First-principles data

[rev-vdW-DF2] SiOC(CF3)(CHC(CF3)(O)) adsorbed on Ru(0001): maximum C-F bond length within the adsorbate = 1.38 Å